ordered Sn0.25Si0.75 (space group Pmma, no. 51) | PBE | density of states within about 0.4 eV of the Fermi level: 0.145 states/eV per atom